r²SCAN+rVV10 run on Ga2S3 monolayer (α-In2Se3 prototype), at +2% biaxial strain, uniform polarization reversal at fixed lattice, starting with the fourfold metal below and sixfold above, s is the path length over all atoms (remark: not checked against measurements) finished: height of the middle anion above the metals' mean at s = 2.14 Å = 0.00 Å